Task: estimate the PET-OMAD-S (machine-learned potential) result for intermetallic VPd2Zn (P4/mmm, tetragonal).
Answer: formation energy -0.38 eV per atom

Q: What does rMS-RPBEl give for intermetallic CoRh2Ni (I-4m2, tetragonal) (remark: doubtful: it includes the strain energy of another functional's geometry)?
A: The formation energy is 0.05 eV per atom.

Task: estimate the HSE06 result for Mg2Pd2Ga (Immm).
Answer: formation energy -0.74 eV per atom

Task: estimate the r2SCAN result for ordered BiOCl0.5I0.5 (P4mm, tetragonal).
Answer: formation energy -1.27 eV per atom